MACE-MPA-0+D3(BJ) (machine-learned potential) gives lead zirconate titanate 50/50 in P4mm, no. 99 a total energy with respect to the I4mm structure of -7.08 meV/atom. PET-OMat-S (machine-learned potential) predicts that rock-salt tin monophosphide has a total energy with respect to the I4mm structure of 13.01 meV/atom.